Crystal, Case, Method, Remark, ΔE_seg from a substitutional site in bulk Al3Sc (negative = attractive) [eV]
Ta substituting for Al at the Σ5 (310)[001] symmetric tilt grain boundary in L1_2-Al3Sc, "substitutional at the most open Al site, one solute per 1.06 nm²", r2SCAN, not checked against measurements, 0.10